Computed values

formula  theory  remark  reaction energy for separately adsorbed reactants and products [eV]
decomposition of adsorbed CH2NH to adsorbed CH2 and adsorbed NH on Al/Sc-terminated Al3Sc(111)  optB88-vdW//rev-vdW-DF2  not checked against measurements  -1.18